Computed values

Formula  Space group  System  Method  Remark  Result
gas-phase dissociative ionization e⁻ + Sn(NMe2)2 → Sn(NMe2) + NMe2⁺ (rearranged) + 2 e⁻  -  -  ωB97M-V//ωB97X-D3(BJ)  not checked against measurements  minimum energy thermochemically required for the reaction at 0 K 8.27 eV
decomposition of adsorbed CCHCHCO to adsorbed CHCHC and adsorbed CO on the Ir(100) surface  -  -  RPBE//rev-vdW-DF2  -  reaction barrier measured from the adsorbed reactant 0.77 eV
cubic hafnium nitride  No. 225  vacancy-assisted antimony migration, occupying the Hf lattice site, associated with a missing Hf atom  DFT (r2SCAN)  not checked against measurements; activation energies built on it missed their lab check  activation energy for migration in three dimensions 4.38 eV; energy of the highest solute–vacancy exchange transition state above the lowest-energy solute–vacancy pair 4.38 eV
Zr(CH2)(CH3)Cp2 adsorbed on Al-terminated D023-ZrAl3(110)  -  -  rev-vdW-DF2  this method missed its lab check  formation energy relative to Zr(s), CH4(g) and H2(g) 9.67 eV
reaction Mo(PF3)6(g) + 2/3 O3(g) → Mo(s) + 2 POF3(g) + 4 PF3(g)  -  -  optB88-vdW//rev-vdW-DF2  this method missed its lab check, putting depositions too far uphill  reaction energy (electronic) -3.28 eV; ΔrG at 200 °C, pi = 1 bar for every gas -6.94 eV; ΔrG at 300 °C, pi = 1 bar for every gas -7.64 eV; ΔrG at 400 °C, pi = 1 bar for every gas -8.32 eV
β-Si3N4(0001) with 6.0 Si–H bonds and 6.0 NH groups per nm²  -  one impact of a neutral 25 eV Ar atom, along the normal, straight-in line passing 0.10 Å from H (z = +0.6 Å) and 0.53 Å from N (z = −0.2 Å), z from the top, slab at 0 K, when the projectile feels its largest force  RPBE on r2SCAN geometries  not checked against measurements; one trajectory, not a mean  potential energy relative to the slab at rest and the projectile at infinity 10.87 eV
bare θ-TaN(0001), ending in Ta  -  Si atom (in C4H12NSi; bonded to N and 2 C, and to 2 Ta of the surface) of reacted SiMe2(NMe2)2 (split into C4H12NSi (on Ta) and C2H6N (on Ta)), coverage 1.12 × 10¹⁴ cm⁻²  r2SCAN ΔSCF on r2SCAN+rVV10 geometries  not checked against measurements; the surface is metastable, as it has a lower form; other products may be lower  core-level Si 2p3/2 binding-energy shift (relative to Si bonded to 2 N and 2 C in gaseous SiMe2(NMe2)2, after adding the adsorbate-free surface's work function) -0.60 eV; initial-state part of the Si 2p3/2 shift (relative to Si bonded to 2 N and 2 C in gaseous SiMe2(NMe2)2, after adding the adsorbate-free surface's work function) 2.14 eV; final-state (screening) part of the Si 2p3/2 shift (relative to Si bonded to 2 N and 2 C in gaseous SiMe2(NMe2)2, after adding the adsorbate-free surface's work function) -2.74 eV
Co thermal ALD on the Co(0001) surface with Co(acac)2 as the precursor and O3 as the co-reactant  -  doses: 10 Pa for 2 s then 100 Pa for 10 s, with 5 s purges, acac: acetylacetonate  a mean-field microkinetic model on r2SCAN+rVV10//rev-vdW-DF2 (worse than guessing on published processes)  this model missed its lab check; the growth of metal is probably false, as such processes give oxides; the model has no sink for the precursor's carbon, so any that stays limits growth; no sign that the precursor is stable; the precursor may be bound too weakly, as this method favours another spin; saturation is unsure, as dense layers rebuild the surface  ALD window upper limit (scan range 50–400 °C) 400 °C
amorphous In-Ga-Zn oxide (In:Ga:Zn = 1:2:1)  -  O atom (bonded to 2 Ga and 1 Zn; 1.76 Å from the defect) at interstitial H (charge +1; as a hydroxyl; nearest metals Ga at 2.4 Å, Ga at 2.8 Å, Ga at 2.8 Å, Zn at 2.8 Å and Ga at 2.9 Å)  DFT (r2SCAN)  not checked against measurements; a learned potential made the glass; includes a lasting rearrangement of the glass; without the cell's charged background, about 0.2 eV higher per unit of positive charge; with the core hole its sign may differ  initial-state chemical shift of the O 1s binding energy from its mean in the defect-free film 0.34 eV; initial-state contribution to the O 1s binding energy shift, referenced to the same atom with no defect present 0.15 eV
SiC  P63mc  interstitial Ni at the C core of the basal 90° Shockley partial, 4H polytype, Burgers vector 1/3⟨1-100⟩, line along ⟨11-20⟩, glide plane (0001), core structure: glide set, with the single-period reconstruction, one defect per 12.3 Å of line  HSE06 on r2SCAN geometries  the same calculation in r2SCAN missed its lab check in Si; the clean core has a lower form, which was corrected for  defect–dislocation interaction energy, attraction counted as positive, Fermi energy 0.51 eV above the valence band edge 1.81 eV; defect–dislocation interaction energy, attraction counted as positive, Fermi energy 2.61 eV above the valence band edge 2.00 eV
silanol-terminated SiO2 (α-cristobalite, (101) face) with 4.9 single ≡Si–OH sites per nm²  -  O atom (in C9H17N2O3Zr; bonded to 2 O) of the adsorbed product of the step O-Zr(C5H5)(NMe2)2* + O3 → O-Zr(NMe2)2(C5H5O3)* (earlier: ZrCp(NMe2)3 binds at O-H and loses NMe2 as HNMe2), coverage 0.61 × 10¹⁴ cm⁻²  HSE06 ΔSCF on r2SCAN+rVV10 geometries  its lab check passed, but had no case like this; the product may have lower forms; less sure, as electrons probably drifted into a level that the hole pulls down  BE(O 1s) relative to E_vac of the surface prior to adsorption (single-line experimental calibration) 540.51 eV; O 1s chemical shift referenced to the substrate's own O 1s line 2.56 eV
hexagonal boron nitride  No. 194  layered hexagonal form, shear on (10-10) in [-12-10], remaining stress components zero  r2SCAN+rVV10  -  gap between the layers (at 0% shear strain) 3.263 Å; gap between the layers (at 1.4% shear strain) 3.263 Å
SiH4* dissociation into SiH3* and H* on the Si-terminated (112) surface of tetragonal MoSi2 with 4.8 preadsorbed Cl atoms per nm²  -  A = 1.24 nm²  optB88-vdW//rev-vdW-DF2  not checked against measurements; the surface itself rearranges; the layer rearranges into a higher form than its reference, and a lower one may exist  reaction energy relative to isolated adsorbed species, without coadsorbate interactions -0.27 eV
*HCOOH → *COOH + *H on PF3*-precovered Rh(111), 3.0 PF3* nm⁻²  -  A = 1.01 nm²  optB88-vdW//rev-vdW-DF2  the same calculation in rev-vdW-DF2 missed its lab check on clean surfaces' barriers; any barrier to entering the layer is left out  apparent activation barrier, referenced to the gas-phase reactant -0.42 eV
Si vacancy near the interface of SiO2 on Si(001) under 1.5% biaxial tension  -  2.1 Å into the Si from interface 1, at a site bonded to 4 Si  DFT (r2SCAN)  one site in one model; a lower electronic state wasn't relaxed; the defect moves or rebonds away from this site; includes a wider rearrangement of the stack; its rebonding leaves an atom further out short of a bond; the same calculation in HSE06 missed its lab check  effective Hubbard correlation energy U of the defect at charge -1 0.70 eV
am-InGaZnO4  -  O atom (bonded to 2 In, 1 Ga and 1 Zn; 2.88 Å from the defect) at an O vacancy with one H 2.3 Å away (charge -1; as H on metal; the missing O was bonded to 3 In and 1 Ga; the metals nearest to the vacant site are In at 1.9 Å, In at 1.9 Å, Ga at 2.1 Å, In at 2.6 Å and Ga at 3.6 Å)  DFT (r2SCAN)  such values missed their lab check; a learned potential made the glass; it may ionize in a larger cell; metals trap two of the electrons, and in HSE06 such forms are almost never as stable as charge +1  oxygen-17 quadrupolar coupling C_Q 3.31 MHz; quadrupolar asymmetry 0.84